Calculated properties

## reactant complex of the gas-phase oxidative addition RhCp + H2S → RhHCp(SH), triplet spin state
ωB97X-D3(BJ) results
S-H bond length (bond that breaks during the reaction): 1.35 Å
S-H MBO (bond broken on reaction): 0.95
separation of the rhodium and sulfur atoms between which the reaction forms a bond: 2.33 Å
Rh-S Mayer bond order (bond formed by the reaction): 0.63
separation of the rhodium and hydrogen atoms between which the reaction forms a bond: 3.02 Å
Rh-H Mayer bond order (bond formed by the reaction): 0.00